{"compound": "Ag1 Cu6 Mo5 O24 V1", "space_group": "P1", "method": "r2SCAN+U", "calculated minimum direct band gap [eV]": 0.68, "calculated band gap including spin-orbit coupling [eV]": 0.64}
{"compound": "Al4SiO8", "space_group": "P-1", "method": "HSE06", "calculated minimum direct band gap [eV]": 6.43, "experiment": "Al4SiO8 (mullite, Pbam): band gap = 7.7 eV (single crystal, electron energy loss)"}